Simulation summary

ordered Si2.5Ge1.5C (space group Cm)
functional: MACE-MPA-0 (machine-learned potential)
lowest optical phonon at the zone centre (negative if imaginary): 88.06 cm⁻¹

NiCoFe (space group C2/m)
functional: MEAM (force field)
lowest optical phonon at the zone centre (negative if imaginary): 109.2 cm⁻¹

GaBNSb (space group P3m1)
functional: PBEsol
lowest optical phonon at the zone centre (negative if imaginary): 61.41 cm⁻¹

Cu2AgCo2 (space group C2/m)
functional: MACE-MPA-0 (machine-learned potential)
lowest optical phonon at the zone centre (negative if imaginary): 118.1 cm⁻¹

InGaAlAs3 (space group P3m1)
functional: SevenNet-0 (machine-learned potential)
lowest optical phonon at the zone centre (negative if imaginary): 45.32 cm⁻¹

HfZr2CN2 (space group Imm2)
functional: PET-MAD-S 1.6 (machine-learned potential)
lowest optical phonon at the zone centre (negative if imaginary): 137.4 cm⁻¹

GaAlSb2 (space group Cm)
functional: PET-MAD-S 1.6 (machine-learned potential)
lowest optical phonon at the zone centre (negative if imaginary): 59.11 cm⁻¹

Mg2ZnCl6 (space group C2/m)
functional: PET-OMat-S+D3(BJ) (machine-learned potential)
lowest optical phonon at the zone centre (negative if imaginary): 73.21 cm⁻¹

Ge2P2Te (space group P-3m1)
functional: PBE+D3(BJ)
lowest optical phonon at the zone centre (negative if imaginary): 33.14 cm⁻¹

ZnCdMgO3 (space group P3m1)
functional: MACE-MPA-0 (machine-learned potential)
lowest optical phonon at the zone centre (negative if imaginary): 58.91 cm⁻¹

SnGeSb2Te5 (space group Cm)
functional: MACE-MPA-0 (machine-learned potential)
lowest optical phonon at the zone centre (negative if imaginary): -77.95 cm⁻¹

Ca2Y2CAs2 (space group P-6m2)
functional: PET-OMat-S (machine-learned potential)
lowest optical phonon at the zone centre (negative if imaginary): 74.57 cm⁻¹

In5NP3As (space group Imm2)
functional: PET-OMat-S (machine-learned potential)
lowest optical phonon at the zone centre (negative if imaginary): 45.61 cm⁻¹

In2Ga2AlAs5 (space group R3m)
functional: PBEsol
lowest optical phonon at the zone centre (negative if imaginary): 33.37 cm⁻¹

Co2SbAsSe2 (space group P21)
functional: PET-OMat-S (machine-learned potential)
lowest optical phonon at the zone centre (negative if imaginary): 103.8 cm⁻¹

NbTi2CN2 (space group Immm)
functional: SevenNet-0 (machine-learned potential)
lowest optical phonon at the zone centre (negative if imaginary): 93.18 cm⁻¹

In3PAs2 (space group Imm2)
functional: PBEsol
lowest optical phonon at the zone centre (negative if imaginary): 50.04 cm⁻¹

ordered Mg0.25Cd0.25Zn0.5O (space group P3m1)
functional: PBE
lowest optical phonon at the zone centre (negative if imaginary): 51.96 cm⁻¹

VNiF (space group R3m)
functional: PBE
lowest optical phonon at the zone centre (negative if imaginary): 105.3 cm⁻¹

ordered Hf0.4Zr0.2Ti0.4N (space group I4/mmm)
functional: PET-MAD-S 1.6 (machine-learned potential)
lowest optical phonon at the zone centre (negative if imaginary): 86.67 cm⁻¹

AgKO2 (space group P21/c)
functional: MACE-MPA-0 (machine-learned potential)
lowest optical phonon at the zone centre (negative if imaginary): -34.32 cm⁻¹

ordered Bi2S1.5Se1.5 (space group C2/m)
functional: SevenNet-0+D3(BJ) (machine-learned potential)
lowest optical phonon at the zone centre (negative if imaginary): 31.74 cm⁻¹

Ca2BaF6 (space group Immm)
functional: PBE
lowest optical phonon at the zone centre (negative if imaginary): 105.7 cm⁻¹

ordered BiSbSe1.5Te1.5 (space group Pm)
functional: MACE-MPA-0+D3(BJ) (machine-learned potential)
lowest optical phonon at the zone centre (negative if imaginary): 45.07 cm⁻¹